First-principles data

marcasite-type osmium diphosphide, +0.8% uniaxial strain along [010] by GW (G0W0 from PBE) → computed band gap 0.9 eV; vs experiment: unstrained OsP2 (Pnnm): optical gap = 1.2 eV (ceramic, 298 K, diffuse reflectance)
monoclinic Mo₃FeN₄ (space group #10), -3% uniaxial strain along [010] by RPBE → computed band gap 0.0 eV
In₄Se₃S, ultrathin sheet, +2% biaxial strain in its plane by GGA-PBE → computed band gap 1.1 eV
monoclinic SnSi₃S₈ (space group #5), +5.4% shear strain between [010] and [001] by r²SCAN → computed band gap 2.6 eV
cubic MgTlH₃ (space group #221), +2% biaxial strain in the (110) plane by GGA-PBEsol → computed band gap 0.7 eV
SnPtS2Se2, sheet, +0.5% uniaxial strain in its plane, at right angles to a shortest lattice vector by r²SCAN → computed band gap 1.1 eV
trigonal Nb₂Mo₂S₇Se (space group #156) by r²SCAN → computed band gap 0.0 eV
W₂Se₃S, ultrathin sheet by GGA-PBEsol → computed band gap 1.6 eV
tetragonal HfSnO₄ (space group #115), on the lattice of HfTiO4 by PW91 → computed band gap 2.0 eV
monoclinic Mn₅Ga₃Al₂ (space group #12), spins ferromagnetic by GGA-PBE → computed band gap 0.0 eV
CuZnAlSb2 (space group Pmmm) by PBE+D3(BJ) → computed band gap 0.0 eV
monoclinic ThHf₂O₆ (space group #12) by r2SCAN+D3(BJ) → computed band gap 5.6 eV